Computed values

amorphous InGaZnO_x (In/Ga/Zn molar ratio 4/2/3), In atom (bonded to 5 O; 2.53 Å from the defect) at interstitial H (charge +1; as a hydroxyl; nearest metals Zn at 2.3 Å, Zn at 2.4 Å, Zn at 2.4 Å, In at 2.5 Å and Ga at 3.0 Å); r2SCAN meta-GGA (remark: not checked against measurements; a learned potential made the glass; without the cell's charged background, about 0.2 eV higher per unit of positive charge; with the core hole its sign may differ); initial-state In 1s binding-energy shift (relative to its element's mean in the defect-free film): 0.26 eV; initial-state In 1s binding-energy shift (relative to the same atom without the defect): 0.30 eV
second transition structure in the reaction where HCl cleaves the Si–N bond of Si(NHSiH3)2F–NHSiH3 (a molecular model of silicon nitride) in water, 3 further explicit waters, etchant at 1 mol/L, its parts already together, associative path; at this point: Si-N breaks; B3LYP-D4/C-PCM; Si-N distance (bond to the leaving group): 2.714 Å; magnitude of the imaginary frequency: 76 cm-1
beta-silicon nitride, Si-site C next to N-site O, charge -2, spin 1/2, on the N site with 3 Si at a mean 1.74 Å, about C1 symmetry, nucleus: Si with 4 N at 1.72 to 1.74 Å, 2.51 Å from the atom with the most spin; PBEsol on HSE06 geometries; net spin on the atom (in its Voronoi cell): 0.010 electrons
gas-phase ion-pair formation e⁻ + Zr(MeCp) → Zr⁺ + MeCp⁻ + e⁻; ωB97M-V//ωB97X-D3(BJ) (remark: not checked against measurements; a ground state's spin is unsure; an atom's spin-orbit lowering may be too small); thermochemical threshold energy at 0 K: 8.84 eV
InGaZnO4 with an amorphous structure, O atom (bonded to 1 In, 1 Ga and 2 Zn; to 1 In, 1 Ga and 1 Zn without the defect; 2.80 Å from the defect) at interstitial H (charge -1; as a hydroxyl; nearest metals Ga at 2.4 Å, Ga at 2.6 Å, Zn at 2.9 Å, In at 2.9 Å and Zn at 3.0 Å); r2SCAN meta-GGA (remark: not checked against measurements; a learned potential made the glass; it may ionize in a larger cell; metals trap two of the electrons, and in HSE06 such forms are almost never as stable as charge +1; includes a lasting rearrangement of the glass; without the cell's charged background, about 0.2 eV higher per unit of positive charge; with the core hole its sign may differ); initial-state O 1s binding-energy shift (relative to its element's mean in the defect-free film): -0.07 eV; initial-state O 1s binding-energy shift (relative to the same atom without the defect): 0.12 eV
unsupported 5-cation-layer (111) slab cleaved from ferroelectric o-HfO2 (Pca21), polar axis ∥ c, surface O-to-F exchange (2 F per O) at a coverage of 2 exchanged O per 45 Å² on each face; r²SCAN+rVV10 (remark: not checked against measurements; it may have no barrier to the lower form; only metastable; the k-mesh can miss a band edge); electron affinity (from the bulk band edge, polarization's positive face): 3.26 eV; electron affinity (from the bulk band edge, polarization's negative face): 4.92 eV
amorphous-phase Al2O3, reaction Al-O + H2 → Al-H + H-O of one molecule with one Al-O bond, one site selected for a low-lying transition state and product, d(Al–O) = 1.83 Å, ∠Al–O–Al = 118° and 148° involving this bond, attacked Al with 5 O neighbors, leaving O with 3 Al; rev-vdW-DF2 on r²SCAN+rVV10 geometries (remark: barely checked against measurements; a learned potential made the glass; other bonds change too; probably about 0.2 eV too low, to judge by coupled cluster on molecules; the search is unsure in glasses with a metal); activation barrier (from the molecule's lowest state beside the bond): 0.28 eV
Cr–Os pair (neutral atoms, isolated), lowest electronic state found, head-on collision, vs. center-of-mass energy; scalar-relativistic MP2 (remark: not checked against measurements; lacks spin-orbit coupling, which matters here; less sure, as one determinant describes the pair poorly; far from CCSD(T), as second order isn't enough); distance of closest approach (at 1 eV): 1.501 Å; distance of closest approach (at 3 eV): 1.466 Å; distance of closest approach (at 10 eV): 1.376 Å
the gas-phase dissociative ionization e⁻ + FeOCl → FeCl + O⁺ + 2 e⁻; ωB97M-V//ωB97X-D3(BJ) (remark: not checked against measurements; a ground state's spin is unsure); thermochemical threshold energy at 0 K: 18.21 eV
(Zn, Si)-codoped w-AlN with Zn on 25% and Si on 25% of cation sites, fully relaxed, one Al24Zn12Si12N48 SQS, uniform switching through the layered hexagonal (P6_3/mmc) structure; r²SCAN+rVV10; mean travel of the anions relative to the cations: 1.221 Å; effective charge of an anion over its travel: -2.96 e
Co_Hf in free-standing monolayer 1T-HfS2; r²SCAN+rVV10 (remark: a lower bound, as the guest's own compounds aren't counted; not checked against measurements); formation energy when neutral (Hf-rich, with Co from hcp Co): 5.76 eV; formation energy when neutral (S-rich, with Co from hcp Co): 0.56 eV
the transition state of the gas-phase reaction Si(CH3)3(NHSi(CH3)3) + B(OH)(OSiH3)2 → Si(CH3)3(OB(OSiH3)2) + Si(CH3)3(NH2), singlet path; second reactant: a molecular model of boron's hydroxyl; surface modeled: silica; ωB97X-D3(BJ); Si-N distance (breaking bond): 1.88 Å; Si-N Mayer bond order (breaking bond): 0.79; H-O distance (breaking bond): 1.65 Å; H-O Mayer bond order (breaking bond): 0.08; Si-O distance (forming bond): 2.35 Å; Si-O Mayer bond order (forming bond): 0.25